DFT results

surface-bound CuO(acac) on Cu(111), acac: acetylacetonate | rev-vdW-DF2 | shortest Cu_ads–Cu_surf distance 2.50 angstrom | minimum bond length from adsorbed-species oxygen to surface copper 1.99 angstrom | largest C-C bond length inside the adsorbate 1.51 angstrom | longest C-O bond length in the adsorbate 1.29 angstrom | longest Cu-O bond length in the adsorbate 1.84 angstrom